DFT-r2SCAN gives a Zn atom (bonded to 4 O; 2.44 Å from the defect) at interstitial H (charge +1; as a hydroxyl; nearest metals Zn at 2.4 Å, Zn at 2.6 Å, Ga at 2.6 Å, In at 2.8 Å and Ga at 2.8 Å) in amorphous In-Ga-Zn-O (In:Ga:Zn = 1:1:2) (remark: such values missed their lab check; a learned potential made the glass) a ⁶⁷Zn NQCC (C_Q) of 17.9 MHz and an electric field gradient asymmetry parameter of 0.84.

DFT-HSE06 predicts that Pd diffusing interstitially in anatase (O2Ti) (path: the lowest for long-range travel, charge +2) (remark: not checked against measurements) has an activation energy for migration of 1.46 eV, a ΔVm (> 0 if the migration barrier rises under compression) of 3.4 Å^3, a rate of change of the diffusion barrier with equibiaxial tensile strain in the (001) plane of 8 meV/%, a min. dE_m/dε over orientations (uniaxial stress ∥ [100], tensile ε > 0) of -79 meV/% and a max. dE_m/dε over orientations (uniaxial stress ∥ [100], tensile ε > 0) of 85 meV/%.

DFT-HSE06 predicts that Ti_{Hf} in ferroelectric orthorhombic HfO2 (charge +2, spin 1, about C1 symmetry, nucleus: Hf with 7 O at 2.09 to 2.21 Å, 2.17 Å from the atom with the most spin) (remark: a lower, rearranged state exists; the electron may be partly the host's own) has a Voronoi spin population of the atom of -0.011 electrons, a s-orbital spin population in the atom's PAW sphere of -0.001 electrons, a p-projected spin magnetization within the atom's PAW sphere of -0.001 electrons and a d-orbital spin population in the atom's PAW sphere of -0.011 electrons.

ωB97M-V//ωB97X-D3(BJ) (ωB97X-V for some structures) predicts that the gas-phase ligand exchange Ni(CH2CHCH2)2 + SiH3N(CH3)2 → Ni(CH2CHCH2)(N(CH3)2) + SiH3CH2CHCH2 has a transmission coefficient κ (Eckart tunneling, highest TS, 100 °C) of 1, a transmission coefficient κ (Eckart tunneling, highest TS, 200 °C) of 1, a transmission coefficient κ (Eckart tunneling, highest TS, 300 °C) of 1 and a transmission coefficient κ (Eckart tunneling, highest TS, 400 °C) of 1.